When molybdenum on the silicon site in titanium monosilicide (TiSi) (space group Pnma) (rich limits set by the pure elements or spontaneous vacancies, ignoring other compounds) is calculated with RPBE on r2SCAN geometries (remark: not checked against measurements), the heat of solution of bulk molybdenum at the Ti-rich limit is 1.25 eV and the heat of solution of bulk molybdenum at the Si-rich limit is 2.72 eV.
When interstitially incorporated Ni in amorphous GeS2 (charge 0, mean over cells' lowest sites) is calculated with r²SCAN (remark: not checked against measurements; a learned potential made the glass; the guest binds to a flaw of the glass in some cells; the glass settled further in some cells), the E_sol (ref. bulk Ni) is -0.27 eV and the solution energy relative to a free Ni atom is -4.87 eV.
When interstitially incorporated Ag in amorphous LaAlO3 (charge -1, Fermi level at mid-gap, mean over cells' lowest sites) is calculated with PBEsol on r2SCAN geometries (remark: not checked against measurements; a learned potential made the glass), the E_sol (ref. bulk Ag) is 2.95 eV and the solution energy relative to a free Ag atom is -0.14 eV.
When argon at an interstitial site in trimolybdenum silicide (Mo3Si) (space group Pm-3n) (most stable site, Ar next to 3 Mo and 2 Si, Ar taken from Ar gas) is calculated with RPBE on rescaled r2SCAN geometries (remark: not checked against measurements; the small cell strains the interstitial, raising its energy), the dissolution energy neglecting zero-point vibrations is 13.55 eV and the solution energy with zero-point vibrational energy (ZPVE) evaluated at the r2SCAN level is 13.61 eV.
When an interstitial Co atom in a-SiO2 with an OH:Si ratio of 1:6 (charge -1, Fermi level at mid-gap, mean over cells' lowest sites) is calculated with HSE06 on r2SCAN geometries (remark: not checked against measurements; the glass is a bond-switching model), the solution energy relative to a free Co atom is 0.34 eV.
We ran PBEsol on r2SCAN geometries on interstitially incorporated Ru in amorphous Ge2As3Se5 (charge 0, mean over cells' lowest sites) (remark: not checked against measurements; a learned potential made the glass; the guest binds to a flaw of the glass in some cells; the glass settled further in some cells) and found that its E_sol (ref. bulk Ru) is -0.29 eV and its solution energy relative to a free Ru atom is -8.06 eV.
We ran RPBE on r2SCAN geometries on Zn on Ta's site in Ta2C (space group P-3m1) (remark: not checked against measurements) and found that its Zn impurity formation energy, referenced to bulk Zn and bulk Ta is 2.96 eV.
When gallium on the niobium site in niobium trialuminide (NbAl3) (space group I4/mmm) (rich limits set by the pure elements or spontaneous vacancies, ignoring other compounds) is calculated with RPBE on r2SCAN geometries (remark: not checked against measurements), the heat of solution of bulk gallium at the Nb-rich limit is 3.23 eV and the heat of solution of bulk gallium at the Al-rich limit is 1.56 eV.
When fluorine at an interstitial site in niobium subnitride (Nb2N) (space group P-31m) (most stable site, F taken from F2 gas) is calculated with RPBE on rescaled r2SCAN geometries (remark: not checked against measurements), the dissolution energy neglecting zero-point vibrations is -0.03 eV and the solution energy with zero-point vibrational energy (ZPVE) evaluated at the r2SCAN level is 0.02 eV.
We ran RPBE on r2SCAN geometries on palladium on the iridium site in iridium dioxide (IrO2) (space group P4_2/mnm) (remark: not checked against measurements) and found that its Pd impurity formation energy, referenced to bulk Pd and bulk Ir is 1.30 eV.
We ran optB86b-vdW on r2SCAN geometries on yttrium on the titanium site in RuTi (space group Pm-3m) (remark: not checked against measurements) and found that its Y impurity formation energy, referenced to bulk Y and bulk Ti is 1.70 eV.
We ran r²SCAN on interstitially incorporated W in amorphous Zr2Al2O7 (charge +1, Fermi level at mid-gap, mean over cells' lowest sites) (remark: not checked against measurements; a learned potential made the glass) and found that its E_sol (ref. bulk W) is 3.41 eV and its solution energy relative to a free W atom is -4.52 eV.
We ran r2SCAN on r2SCAN+rVV10 geometries on one H2O molecule in amorphous GeO2 (at one cell's lowest site, centred 2.5 Å from the nearest atom of the undisturbed glass, closest contact H to O 2.04 Å) (remark: not checked against measurements; a learned potential made the glass) and found that its solution energy (relative to the free gas, negative if bound) is -1.16 eV.
When rhodium on the vanadium site in vanadium mononitride (VN) (space group P-6m2) is calculated with RPBE on r2SCAN geometries (remark: not checked against measurements), the Rh impurity formation energy, referenced to bulk Rh and bulk V is 4.32 eV.
When platinum on the titanium site in Ti2CN (space group I4_1/amd) (an ordered alloy) is calculated with optB86b-vdW on r2SCAN geometries (remark: not checked against measurements), the Pt impurity formation energy, referenced to bulk Pt and bulk Ti is 6.50 eV.
When substitutional tantalum in wolfram (W) (space group Pm-3n) (the lowest of the inequivalent sites) is calculated with RPBE on r2SCAN geometries (remark: not checked against measurements), the dissolution energy of Ta, referenced to bulk Ta is -0.26 eV.
We ran rev-vdW-DF2 on r2SCAN+rVV10 geometries on one triplet O2 molecule in glassy As2Se3 (at one cell's lowest site, centred 2.86 Å from the nearest atom of the undisturbed glass, closest contact O to Se 3.15 Å) (remark: not checked against measurements; a learned potential made the glass; the search can miss sites where the gas takes an electron or reacts) and found that its solution energy (relative to the free gas, negative if bound) is -0.15 eV.
We ran r2SCAN on r2SCAN+rVV10 geometries on one H2 molecule in amorphous Na2Si2O5 (at one cell's lowest site, centred 2.38 Å from the nearest atom of the undisturbed glass, closest contact H to O 2.15 Å) (remark: not checked against measurements; a learned potential made the glass) and found that its solution energy (relative to the free gas, negative if bound) is -0.07 eV.
When interstitially incorporated Rh in amorphous La2Si2O7 (charge +1, Fermi level at mid-gap, mean over cells' lowest sites) is calculated with DD-PBE0 on r2SCAN geometries (remark: not checked against measurements; a learned potential made the glass; the glass settled further in some cells), the solution energy relative to a free Rh atom is -2.87 eV.
When magnesium on the palladium site in dipalladium silicide (Pd2Si) (space group P-62m) (the lowest of the inequivalent sites) is calculated with PBEsol on r2SCAN geometries (remark: not checked against measurements), the Mg impurity formation energy, referenced to bulk Mg and bulk Pd is 0.10 eV.
When interstitial C in Hf (space group P63/mmc) (most stable site, C next to 6 Hf, C taken from diamond) is calculated with RPBE on rescaled r2SCAN geometries (remark: the same calculation in r2SCAN missed its lab check on heats of solution), the dissolution energy neglecting zero-point vibrations is -1.88 eV.
We ran PBEsol on rescaled r2SCAN geometries on the bound Cl–vacancy pair, with the vacancy on the Ti site, in titanium monocarbide (TiC) (space group Fm-3m) (Cl next to 5 Ti and 6 C, host C displaced off the lattice sites, including the vacancy's formation, Cl taken from Cl2 gas, removed Ti referred to the pure element) (remark: not checked against measurements) and found that its dissolution energy neglecting zero-point vibrations is 5.26 eV and its solution energy with zero-point vibrational energy (ZPVE) evaluated at the r2SCAN level is 5.31 eV.
We ran r²SCAN on B trapped at a vacancy of Hf in HfC (space group Fm-3m) (B next to 4 C, host C displaced off the lattice sites, including the vacancy's formation, B taken from α-rhombohedral B, removed Hf referred to the pure element) (remark: not checked against measurements) and found that its dissolution energy neglecting zero-point vibrations is 7.20 eV.
When palladium on the silicon site in niobium disilicide (NbSi2) (space group P6_222) (rich limits set by the pure elements or spontaneous vacancies, ignoring other compounds) is calculated with r²SCAN (remark: not checked against measurements), the heat of solution of bulk palladium at the Nb-rich limit is 0.33 eV and the heat of solution of bulk palladium at the Si-rich limit is 1.13 eV.
When manganese on the aluminum site in purple gold (AuAl2) (space group Fm-3m) (rich limits set by the pure elements or spontaneous vacancies, ignoring other compounds) is calculated with r²SCAN (remark: not checked against measurements), the heat of solution of bulk manganese at the Au-rich limit is -0.12 eV and the heat of solution of bulk manganese at the Al-rich limit is 0.61 eV.
We ran optB86b-vdW on r2SCAN geometries on osmium at an interstitial site in zirconium mononitride (ZrN) (space group Fm-3m) (remark: not checked against measurements; it pushes an atom of N off its site) and found that its dissolution energy of Os, referenced to bulk Os is 9.96 eV.
When gallium on the carbon site in titanium silicocarbide (Ti3SiC2) (space group P6_3/mmc) is calculated with RPBE on r2SCAN geometries (remark: not checked against measurements), the defect formation energy of dissolved Ga, carbon chemical potential from diamond, Ga from its bulk is 4.44 eV.
We ran PBEsol on r2SCAN geometries on Sb on Si's site in NiSi2 (space group Fm-3m) (rich limits set by the pure elements or spontaneous vacancies, ignoring other compounds) (remark: not checked against measurements) and found that its heat of solution of bulk antimony at the Ni-rich limit is 1.26 eV and its heat of solution of bulk antimony at the Si-rich limit is 1.94 eV.
We ran RPBE on r2SCAN geometries on interstitial Pd in Ti2AlN (space group P63/mmc) (remark: not checked against measurements) and found that its dissolution energy of Pd, referenced to bulk Pd is 0.73 eV.
We ran PBEsol on r2SCAN geometries on tantalum on the molybdenum site in molybdenum hemicarbide (Mo2C) (space group Pbcn) (remark: not checked against measurements) and found that its Ta impurity formation energy, referenced to bulk Ta and bulk Mo is -0.76 eV.
We ran PBEsol on rescaled r2SCAN geometries on N trapped at a vacancy of Ti in Ti5Si3 (space group P63/mcm) (the lowest of the inequivalent Ti sites, N next to 5 Ti, including the vacancy's formation, N taken from N2 gas, removed Ti referred to the pure element) (remark: not checked against measurements; a site further from the vacancy may bind it more) and found that its dissolution energy neglecting zero-point vibrations is 0.08 eV and its solution energy with zero-point vibrational energy (ZPVE) evaluated at the r2SCAN level is 0.09 eV.
We ran rev-vdW-DF2 on r2SCAN+rVV10 geometries on one triplet O2 molecule in amorphous Y2Si2O7 (at one cell's lowest site, centred 2.42 Å from the nearest atom of the undisturbed glass, closest contact O to O 2.53 Å) (remark: not checked against measurements; a learned potential made the glass; the search can miss sites where the gas takes an electron or reacts) and found that its solution energy (relative to the free gas, negative if bound) is 0.35 eV.